| Formula | Symmetry | Method | Electron mean free path at 300 K [nm] |
|---|---|---|---|
| Zn2Cd2Ba | I4/mmm | phonons alone in PBEsol, at 300 K | 4.7 |
| Cu2NdGe2 | I4/mmm | phonons alone in PBEsol, at 300 K | 14.4 |
| Ta2BSe2 | P-3m1 | phonons alone in PBEsol, at 300 K | 3.5 |
| PtOs2Ta2Sc2 | I4/mmm | phonons alone in PBEsol, at 300 K | 13.3 |